DFT results

| crystal | symmetry | system | method | remark | result |
|---|---|---|---|---|---|
| CeNi$_{4}$B (cerium nickel boride) | No. 191 | Va$_{\mathrm{Ni}}$[0] (6-fold site), 36-atom cell, μ$_{i}$ = μ$_{i}$(pure element) | r2SCAN+rVV10 | doubtful: it includes the strain energy of another functional's geometry | defect formation enthalpy ΔH$_{f}$ 1.34 eV |
| W$_{2}$MoGe$_{2}$Si$_{4}$ | No. 107 | (110) slab, 4.6-Å-thick slab | DFT-r2SCAN | - | mean nearest-neighbor separation 2.527 Å; distance between the top and bottom atomic planes of the slab 3.140 Å; closest atom–atom distance 2.475 Å |
| La$_{3}$GaO (lanthanum gallium oxide) | No. 123 | (110) slab, 5.3-Å-thick slab | MACE-MPA-0 (machine-learned potential) | - | surface formation energy 0.62 J m⁻² |
| IrGeSe | - | slab model of the (001) surface, ca. 14 Å thick, in the ordered crystal's own setting, outermost Se sites occupied by Te | rev-vdW-DF2 | doubtful: the average over energy may be far from the value at the Fermi level itself, and can even change the other way | density of electronic states g(E) within roughly 0.2 eV on either side of the Fermi level 0.256 states/eV per atom |
| Li-Zr compound LiZr$_{3}$ | No. 139 | Hf$_{\mathrm{Li}}$, on 1 of 8 sublattice sites | DFT-r2SCAN | - | energy of substitution -0.79 eV |
| Ca-Al compound CaAl$_{4}$ | No. 139 | (100) slab, 10.7-Å-thick slab | DFT-PBEsol | - | work function Φ 3.89 eV |
| La-Ag-Sn compound LaAg$_{2}$Sn$_{2}$ | No. 139 | - | PET-OMAD-S (machine-learned potential) | without LO-TO splitting | highest phonon wavenumber at q = 0 (without LO–TO splitting) 196 1/cm |
| Sc5Si3 | P63/mcm | Mg substituting for Sc (15-fold site), 1 in 20 | r2SCAN+SOC | - | density of electronic states g(E) within roughly 0.4 eV on either side of the Fermi level 0.588 states/eV per atom |
| Zr-Rh-Cu compound ZrRh$_{2}$Cu | No. 123 | Pt$_{\mathrm{Cu}}$, on 1 of 8 sublattice sites | HISS | doubtful | density of electronic states g(E) within roughly 0.4 eV on either side of the Fermi level 0.477 states/eV per atom |
| BaSrMgAs$_{2}$ (barium strontium magnesium arsenide) | No. 36 | (100) slab, 9.0-Å-thick slab | DFT-HSE06 | - | surface formation energy 0.84 J m⁻² |
| B2 VRu | Pm-3m | Ni substituting for V, 1 in 16 | DFT-r2SCAN | - | density of electronic states g(E) within roughly 0.4 eV on either side of the Fermi level 1.221 states/eV per atom |
| Ti-Pt-Cu-Al compound TiPt$_{2}$CuAl$_{2}$ | No. 10 | (110) slab, 7.5-Å-thick slab | DFT-PBEsol | - | surface formation energy 1.33 J m⁻² |
| Ba$_{2}$Pd$_{6}$AuB (barium palladium gold boride) | No. 166 | - | mBEEF | - | density of electronic states g(E) within roughly 0.4 eV on either side of the Fermi level 0.246 states/eV per atom |
| HfTi$_{2}$Si$_{2}$ (hafnium titanium silicide) | No. 127 | Hf$_{\mathrm{Ti}}$[0], simulation box of 30 atoms | DFT-PBEsol | - | density of electronic states g(E) within roughly 0.4 eV on either side of the Fermi level 0.678 states/eV per atom |
| LaIr$_{2}$B$_{2}$C | No. 139 | (100) slab, 9.6-Å-thick slab | v2-sregTM | - | density of electronic states g(E) within roughly 0.2 eV on either side of the Fermi level 0.415 states/eV per atom |
| Y$_{3}$Sc$_{3}$P$_{2}$As$_{3}$Sb | No. 8 | - | r2SCAN-L | doubtful: it includes the strain energy of another functional's geometry | E$_{form}$ -1.52 eV atom⁻¹ |